Computed values

## InGaAlP3 in P3m1, (11-20) surface, 8.0 Å film
revPBE results
electron affinity (EA): 3.94 eV